A 2D form of α-SnO (layer count 3) was studied in PBE+D3(BJ), where its energy of cleavage equals 0.58 J/m^2.
Within LDA, Ga₃Te₂S (C2/m, #12) (remark: doubtful: it includes the strain energy of another functional's geometry) is found to have a formation energy per atom of -0.41 eV/atom.
Al₂B₄P₅N (Cm, #8) was studied in PET-MAD-S 1.6 (machine-learned potential), where its isotropic shear modulus μ (Hill approximation) equals 113.4 GPa, its Young's modulus (Voigt–Reuss–Hill average) equals 273.3 GPa, its maximum zone-centre vibrational frequency of the computational cell equals 804.8 1/cm, its formation energy referenced to the P31m phases of Al₆P₅N and B₆P₅N equals 95.17 meV atom⁻¹, its Voigt-Reuss-Hill Poisson ratio ν_VRH equals 0.205 and its estimated Vickers hardness (empirical correlation) equals 17.13 GPa.
A 2D form of Sn₂VS₆ (C2/m, #12) (1-layer slab) was studied in PBE+D3(BJ), where its electronic density of states near the Fermi level (within about 0.2 eV) equals 0.362 states/eV per atom, its spin polarization near the Fermi level equals 97.26 % and its largest local magnetic moment (spin contribution) equals 0.984 μB.
Al₃Ga₂ScN₆ (C2/m, #12) was studied in PBE, where its volume equals 9.4 Å3/atom.
WNb₄Ta₃ (Pmmm, #47) was studied in PET-OMat-S (machine-learned potential), where its formation energy per atom equals 0.01 eV/atom.
TaFeO₄ (C2/m, #12) was studied in PET-OMat-S (machine-learned potential), where its volume equals 13.2 Å3/atom.
Within SevenNet-l3i5 (machine-learned potential), the (11-20) PtZnAs₂ surface (R3m, #160) (t_film = 4.1 Å) is found to have a surface energy of 0.29 J/m^2.
Within rev-vdW-DF2, a 2D form of H₂NiO₂ (P-3m1, #164) (1-layer slab) is found to have a vertical distance between the top and bottom atoms of 3.954 Å and a lattice constant a of 3.113 Å.
Within LDA, a v_{Se} (q = 0) center (next to 2 Bi and 1 Sc) in a sheet of BiScSSeTe (20-atom supercell, elemental reference states) is found to have a defect formation enthalpy ΔH_f of 1.84 eV.
the (11-20) Al₃GaP₃As surface (R3m, #160) (t_film = 5.8 Å) was studied in LDA, where its E_vac − E_CBM equals 5.36 eV.
Within PBEsol, a Hᵢ (q = 0) center in L10 FePt (P4/mmm, #123) (32-atom host supercell, Pt-rich regime) (remark: not the ground state) is found to have a defect formation enthalpy ΔH_f of 0.27 eV.
Within PBE, the (1 1 0) L10 FeNi surface (P4/mmm, #123) (t_film = 7.1 Å) is found to have an electronic density of states near the Fermi level (within about 0.2 eV) of 1.096 states/eV per atom, a spin polarization near the Fermi level of -71.09 % and a largest local magnetic moment (spin contribution) of 2.956 μB.
Within PBEsol, NiGe (Pmmn, #59) is found to have an electronic density of states near the Fermi level (within about 0.2 eV) of 0.333 states/eV per atom and an average Fermi velocity of 5.801 10⁵ m/s.
Within r2SCAN, an Au_{Fe} center in Al₉Fe₂Ba (P6/mmm, #191) (with 25% gold) is found to have an electronic density of states near the Fermi level (within about 0.4 eV) of 0.330 states/eV per atom.
A 2D form of BiSbSe₂Te (R3m, #160) (1-layer slab) was studied in PBE+D3(BJ), where its energy of cleavage equals 0.43 J/m^2.
Ga₂NAs (P3m1, #156) was studied in PBEsol+D3(BJ), where its electronic density of states near the Fermi level (within about 0.2 eV) equals 0.119 states/eV per atom.
Within PBE, a v_{C} (q = 0) center in ZrCu₂MgC₂ (P4/mmm, #123) (24-atom supercell, elemental reference states) is found to have a defect formation enthalpy ΔH_f of -0.36 eV.
Within HSE06@PBE, a sheet of Janus SnSSe (P3m1) (2 layers) (remark: doubtful) is found to have an ionisation energy of 6.82 eV.
Within PBEsol, the (1 0 0) NbTa₅C₆ surface (C2/m, #12) (t_film = 4.7 Å) is found to have an electronic density of states near the Fermi level (within about 0.2 eV) of 0.676 states/eV per atom.
Within PET-OMAD-S (machine-learned potential), L12 PdAu3 (Pm-3m) is found to have an alloy formation energy referenced to the Fm-3m phases of palladium and gold of -79.92 meV atom⁻¹.
the (1 0 0) NbAs surface (I4₁md, #109) (t_film = 6.9 Å) was studied in LDA (remark: doubtful: it includes the strain energy of another functional's geometry), where its surface energy equals 2.57 J/m^2.
the (1 0 0) E-phase NiTiSi surface (t_film = 6.1 Å) was studied in PBE, where its electronic density of states near the Fermi level (within about 0.2 eV) equals 0.765 states/eV per atom.
A 2D form of Bi₃SbSe₂Te₄ (Cm, #8) (layer count 2) was studied in PBEsol+D3(BJ) (remark: doubtful), where its ionisation energy equals 5.87 eV.
A neutral Cd-on-Mg antisite in MgCdF4 (P4/mmm) (24-atom cell, from the pure elements) was studied in PBE, where its defect formation enthalpy ΔH_f equals 3.55 eV.
The (11-20) surface of In4NP2As (R3m) (4.1 Å film) was studied in PET-OMat-S+D3(BJ) (machine-learned potential), where its surface energy equals 0.56 J/m^2.
A v_{C} (q = 0) center (site 2 of 2) in graphite (C) (P6₃/mmc, #194) (36-atom supercell, elemental reference states) was studied in LDA (remark: doubtful: it includes the strain energy of another functional's geometry), where its defect formation enthalpy ΔH_f equals 8.23 eV.
A sheet of CdZnCl4 (C2/m) (2 layers) was studied in PBE+D3(BJ), where its mean nearest-neighbour (NN) spacing equals 2.513 Å, its vertical distance between the top and bottom atoms equals 8.740 Å and its mean interlayer d-spacing equals 5.861 Å.
Within HSE06@PBE, the (0 1 0) Ga₄P₂AsSb surface (Cm, #8) (t_film = 10.0 Å) is found to have a calculated minimum direct band gap of 1.600 eV.
A Ge_{Si} (q = 0) center in Si₂CGe (P-4m2, #115) (biaxially strained by -1% in the (001) plane (ordered-cell indices), supercell of 32 atoms) was studied in r2SCAN+rVV10, where its electronic density of states near the Fermi level (within about 0.4 eV) equals 0.157 states/eV per atom.
Within PBEsol, a Zn_{Ga} center in GaAlIn₂Sb₄ (I-42m, #121) (on 1 of 4 sublattice sites) is found to have a calculated highest occupied to lowest unoccupied eigenvalue gap of 0.000 eV.
TiHfO₄ (I-4m2, #119) was studied in PBEsol, where its volume equals 12.6 Å3/atom.